Calculated properties

r2SCAN ΔSCF on r2SCAN+rVV10 geometries predicts that a surface O atom (bonded to 2 Si; 2.4 Å below the surface's top heavy atom; one of 8 alike) of (101) face of alpha-cristobalite (SiO2) bearing 4.9 silicon-bonded CH3 groups per square nanometer (remark: its lab check passed, but had no case like this) has a core-level O 1s binding energy (from the vacuum level, calibrated to one measured line) of 536.92 eV, a core-level O 1s binding-energy shift (relative to the substrate's own line) of 0.10 eV, an initial-state part of the O 1s shift (relative to the substrate's own line) of 0.02 eV and a final-state (screening) part of the O 1s shift (relative to the substrate's own line) of 0.08 eV. r2SCAN ΔSCF on r2SCAN+rVV10 geometries gives an O atom (bonded to 2 Si of the surface) of reacted N2O (split into N2 (with no bond to the surface) and O (on Si)) on H-covered Si(100)-p(2×1) with all dimers doubly occupied (one H per dimer Si) (at a coverage of 0.85/nm²) (remark: other products may be lower) a core-level O 1s binding energy (from the vacuum level of the adsorbate-free surface, calibrated to one measured line) of 535.99 eV. r2SCAN ΔSCF on r2SCAN+rVV10 geometries predicts that a surface O atom (bonded to 2 Hf, and to Al of the adsorbate; level with the adsorbate-free surface's top heavy atom) beside intact adsorbed AlMe2Cl on clean m-HfO2(-111) (at a coverage of 0.76/nm²) (remark: its lab check passed, but had no case like this) has a core-level O 1s binding energy (from the vacuum level of the adsorbate-free surface, calibrated to one measured line) of 535.40 eV, a core-level O 1s binding-energy shift (relative to the substrate's own line) of -0.08 eV, an initial-state part of the O 1s shift (relative to the substrate's own line) of -0.57 eV and a final-state (screening) part of the O 1s shift (relative to the substrate's own line) of 0.49 eV. r2SCAN ΔSCF on r2SCAN+rVV10 geometries predicts that a surface O atom (bonded to H and 2 Al, and to Ti of the adsorbate; donating 2 H bonds to O; level with the adsorbate-free surface's top heavy atom; O-Al 1.89 to 2.00 Å, O-adsorbate Ti 2.12 Å) beside the adsorbed product of the step O-H* + TiCl4 → O-TiCl3* + HCl on hydroxylated (0001) surface of α-Al2O3 with a bridging OH density of 15.3 nm⁻² (at a coverage of 0.73/nm²) (remark: its lab check passed, but had no case like this; the product may have lower forms) has a core-level O 1s binding energy (from the vacuum level of the adsorbate-free surface, calibrated to one measured line) of 536.15 eV, a core-level O 1s binding-energy shift (relative to the substrate's own line) of 1.91 eV, an initial-state part of the O 1s shift (relative to the substrate's own line) of 1.63 eV and a final-state (screening) part of the O 1s shift (relative to the substrate's own line) of 0.28 eV. PBEsol ΔSCF on r2SCAN geometries predicts that an O atom (bonded to 3 Hf at 2.04 to 2.18 Å; 2.5 Å from the defect's centre; 4.4 Å into the amorphous HfO2 from the electrode's outer plane) at interstitial O (4.3 Å into the amorphous HfO2 from the electrode's outer plane) in a stack of amorphous HfO2 between TiN(001) electrodes with 5.2 more O per nm² (remark: atoms' shifts narrowly missed their lab check; one small model of the interface; the stack has a lower, rebuilt form; includes a wider rearrangement of the stack; atoms move off their sites; the oxide's binding energies are probably too high) has a core-level O 1s binding energy (from the Fermi level, calibrated to one measured line) of 529.87 eV. LAK ΔSCF on r2SCAN geometries predicts that an O atom (bonded to 4 Hf at 2.08 to 2.49 Å; 3.6 Å from the defect's centre; 4.1 Å into the amorphous HfO2 from the electrode's outer plane) at interstitial N (2.1 Å into the amorphous HfO2 from the electrode's outer plane) in a stack of amorphous layers of HfO2 and SiO2 between TiN(001) contacts with 1.7 × 10¹⁴ cm⁻² of additional oxygen (remark: atoms' shifts narrowly missed their lab check; one small model of the interface; includes a wider rearrangement of the stack; the oxide's binding energies are probably too high) has a core-level O 1s binding energy (from the Fermi level, calibrated to one measured line) of 530.92 eV. r2SCAN ΔSCF on r2SCAN+rVV10 geometries gives a surface O atom (bonded to 3 Zn, and to Al of the adsorbate; 1.6 Å below the adsorbate-free surface's top heavy atom) beside intact adsorbed AlEt3 on bare amorphous InGaZnO4 (coverage 0.86 per nm²) (remark: its lab check passed, but had no case like this; one small patch, and a learned potential made the glass; at best metastable, as a reacted form is lower) a core-level O 1s binding energy (from the vacuum level of the adsorbate-free surface, calibrated to one measured line) of 536.65 eV, a core-level O 1s binding-energy shift (relative to the substrate's own line) of 0.62 eV, an initial-state part of the O 1s shift (relative to the substrate's own line) of 0.44 eV and a final-state (screening) part of the O 1s shift (relative to the substrate's own line) of 0.18 eV. r2SCAN ΔSCF predicts that an O atom (bonded to 3 Hf at 2.04 to 2.19 Å and 1 Ti at 2.08 Å; 2.1 Å into the amorphous HfO2 from the electrode's outer plane) in a stack of Ti3AlC(001)/a-HfO2/Ti3AlC(001) stack (remark: atoms' shifts narrowly missed their lab check; one small model of the interface; the stack's own moments are left out; the oxide's binding energies are probably too high) has a core-level O 1s binding energy (from the Fermi level, calibrated to one measured line) of 531.52 eV. RPBE ΔSCF on r2SCAN+rVV10 geometries predicts that an O atom (bonded to H and C, and to Rh of the surface) of intact adsorbed iPrOH on bare Rh(111) slab (at a coverage of 1.01/nm²) has a core-level O 1s binding energy (from the Fermi level, calibrated to one measured line) of 532.62 eV. RPBE ΔSCF on r2SCAN+rVV10 geometries gives a surface O atom (bonded to 3 Mo, and to Ta of the adsorbate; 0.4 Å above the adsorbate-free surface's top heavy atom; one of 2 alike) beside reacted Ta(NMe2)5 (split into C8H24N4Ta (on Mo and O) and C2H6N (on Mo)) on Mo(110), with half a layer of O in threefold hollows (2×1) (coverage 0.89 per nm²) (remark: its lab check passed, but had no case like this; other products may be lower) a core-level O 1s binding energy (from the Fermi level, calibrated to one measured line) of 530.71 eV. r2SCAN ΔSCF on r2SCAN+rVV10 geometries gives an O atom (bonded to C, and to Ir of the surface) of intact adsorbed CF3COOH on Ir(111) with one fcc-bound O atom per four top-layer Ir atoms (2×2 periodicity) (at a coverage of 0.98/nm²) (remark: its lab check passed, but had no case like this; at best metastable, as a reacted form is lower; a bond of the surface opens) a core-level O 1s binding energy (from the Fermi level, calibrated to one measured line) of 530.32 eV. PBEsol ΔSCF on r2SCAN+rVV10 geometries gives a surface O atom (bonded to 5 Mg; 2.1 Å below the adsorbate-free surface's top heavy atom) beside reacted F2 (split into 2 × F (on Mg)) on pristine MgO (100) facet (at a coverage of 0.71/nm²) (remark: its lab check passed, but had no case like this; other products may be lower) a core-level O 1s binding energy (from the vacuum level of the adsorbate-free surface, calibrated to one measured line) of 533.69 eV and a core-level O 1s binding-energy shift (relative to the substrate's own line) of -0.35 eV. PBEsol ΔSCF on HSE06 geometries predicts that the mean line of the regular O atoms inside the amorphous SiO2 in a stack of SiO2/Si(001) system with nitrogen incorporation (remark: one small model of the interface) has a core-level O 1s binding energy (from the valence band maximum of Si, calibrated to one measured line) of 532.69 eV. PBEsol ΔSCF on r2SCAN+rVV10 geometries predicts that a surface O atom (bonded to Ge, and to Hf of the adsorbate; 0.1 Å above the adsorbate-free surface's top heavy atom) beside the adsorbed product of the step O-H* + HfCl4 → O-HfCl3* + HCl on Ge(100)-(2×1), with one OH and one H on each dimer, and every OH on the same side of the row (coverage 0.78 per nm²) (remark: its lab check passed, but had no case like this; the product may have lower forms) has a core-level O 1s binding energy (from the vacuum level of the adsorbate-free surface, calibrated to one measured line) of 535.21 eV. RPBE ΔSCF on r2SCAN+rVV10 geometries gives an O atom (bonded to O, and to Si of the surface) of intact adsorbed O2 on bare C54-TiSi2(001) (coverage 0.64 per nm²) (remark: its lab check passed, but had no case like this; the thin slab distorts; the surface is metastable, as it has a lower form; at best metastable, as a reacted form is lower) a core-level O 1s binding energy (from the Fermi level, calibrated to one measured line) of 531.41 eV. r2SCAN ΔSCF on r2SCAN+rVV10 geometries gives an O atom (bonded to N) of intact adsorbed NO on H/Ru(0001) (1 ML, fcc hollow) (at a coverage of 0.99/nm²) (remark: a bond of the surface opens) a core-level O 1s binding energy (from the Fermi level, calibrated to one measured line) of 530.44 eV. LAK ΔSCF on r2SCAN geometries gives the mean line of the regular O atoms 3 to 5.5 Å from the metal in the amorphous HfO2 in a stack of TaN(001)/a-HfO2/TaN(001) stack (remark: one small model of the interface; the oxide's binding energies are probably too high) a core-level O 1s binding energy (from the Fermi level, calibrated to one measured line) of 531.47 eV. r2SCAN ΔSCF on r2SCAN+rVV10 geometries predicts that an O atom (bonded to C and Al; one of 3 alike) of gaseous triethoxoaluminium (Al(OEt)3) (isolated-molecule calculation) (remark: its lab check passed, but lacked some of these elements) has a core-level O 1s binding energy (from the vacuum level, calibrated to one measured line) of 537.22 eV, a core-level O 1s binding-energy shift (relative to O bonded to 2 H in gaseous H2O) of -2.68 eV, an initial-state part of the O 1s shift (relative to O bonded to 2 H in gaseous H2O) of -0.76 eV and a final-state (screening) part of the O 1s shift (relative to O bonded to 2 H in gaseous H2O) of -1.92 eV. r2SCAN ΔSCF predicts that an O atom (bonded to 3 Al at 1.74 to 1.92 Å; 3.1 Å from the defect's centre; 3.5 Å into the amorphous Al2O3 from the electrode's outer plane) at interstitial N (1.3 Å outside the electrode's outer plane) in a stack of amorphous Al2O3 layer between (110)-oriented molybdenum electrodes with an additional 6.2 oxygen atoms per square nanometre (remark: atoms' shifts narrowly missed their lab check; one small model of the interface; the stack has a lower, rebuilt form; includes a wider rearrangement of the stack; the oxide's binding energies are probably too high) has a core-level O 1s binding energy (from the Fermi level, calibrated to one measured line) of 531.58 eV. PBEsol ΔSCF on r2SCAN+rVV10 geometries predicts that an O atom (bonded to H and C, and to Cu of the surface) of intact adsorbed EtOH on bare Cu(100) (coverage 0.99 per nm²) has a core-level O 1s binding energy (from the Fermi level, calibrated to one measured line) of 532.95 eV.